Simulation summary

At the GGA-PBEsol level, AgTi4SnC2 (P-6m2, No. 187) shows a c33 of 265.8 GPa, a c44 of 54.95 GPa, a Hill-averaged Poisson ratio of 0.275, an aggregate compressional wave velocity VP of 6.147 km/s, a polycrystalline transverse sound velocity of 3.427 km/s and a ΘD (elastic) of 469.7 K.

According to DFT-LDA, MgNbNi2 (P4/mmm, No. 123) (remark: doubtful) has an electronic density of states near the Fermi level (within about 0.2 eV) of 0.578 states/eV per atom and a mean Fermi velocity ⟨vF⟩ of 3.922 10⁵ m/s.

At the GGA-PBEsol level, YLiS2 (P2/m, No. 10) shows a reciprocal of the direction-averaged inverse hole effective mass of 0.600 m₀.

At the PET-OMat-S (machine-learned potential) level, WTa2Mo6 (P-31m, No. 162) (remark: without LO-TO splitting) shows a highest-frequency Γ mode without LO–TO splitting of 229 cm^-1.